DFT results

CaFe2Ir2Sn4Sr [C222] | HSE (remark: not the ground state) | ΔH_f: -0.29 eV per atom
Cd3HgSeTe3 [P3m1] | GGA-PBEsol | ΔH_f: -0.35 eV per atom
powellite (calcium molybdate) | revTPSS (remark: doubtful: it includes the strain energy of another functional's geometry) | ΔH_f: -2.48 eV per atom [experiment: formation enthalpy = -1544.6 kJ/mol (298 K)]
InNi2Y [P63/mmc] | DFT-LDA (remark: doubtful: it includes the strain energy of another functional's geometry) | ΔH_f: -0.42 eV per atom